- trigonal Ga₂B₄As₃Sb₃ (No. 156), +2% biaxial strain in (0001), no Poisson relaxation: GGA-PBEsol lowest zone-centre optic mode frequency (negative when imaginary) 47.92 cm⁻¹